DFT results

- Fe2GeO4 in Fd-3m: r2SCAN+U calculated Kane parameter Ep for the transition across the lowest direct bandgap 0.00 eV, calculated absorption onset relative to the band gap 1.14 eV, birefringence (λ = 589 nm) 0.014, refractive index at 589 nm 2.15
- Ag2CdSiTe4 in I-42m, No. 121: r2SCAN calculated Kane parameter Ep for the transition across the lowest direct bandgap 3.91 eV